Simulation summary

We ran hybrid DFT (HSE06) on an Al vacancy near the interface of pseudomorphic Al0.5Ga0.5N on GaN(0001) (1.0 Å into the Al0.5Ga0.5N from interface 2, the N face, (000-1), of GaN against Al0.5Ga0.5N, at a site bonded to 4 N) (remark: one site in one model; this method missed its lab check) and found that its vertical level above valence band of GaN (charge -2 to -3) is 2.84 eV, its relaxation energy after the vertical transition (charge -2 to -3) is 0.75 eV, its vertical level above valence band of GaN (charge -3 to -2) is 1.52 eV, its relaxation energy after the vertical transition (charge -3 to -2) is 0.57 eV and its mass-weighted displacement ΔQ between the charge states (-2/-3) is 1.6 amu^½ Å.

When V_Ga close to the coherent Al0.25Ga0.75N/GaN(0001) heterointerface, Al0.25Ga0.75N strained to GaN (4.2 Å into Al0.25Ga0.75N off interface 1, where GaN presents its Ga face (0001) to Al0.25Ga0.75N, 4×N coordination) is calculated with hybrid DFT (HSE06) (remark: one site in one model; this method missed its lab check), the vertical level above valence band of GaN (charge 0 to -1) is 2.00 eV, the relaxation energy after the vertical transition (charge 0 to -1) is 0.59 eV, the vertical level above valence band of GaN (charge -1 to 0) is 0.87 eV, the relaxation energy after the vertical transition (charge -1 to 0) is 0.54 eV and the mass-weighted displacement ΔQ between the charge states (0/-1) is 2.0 amu^½ Å.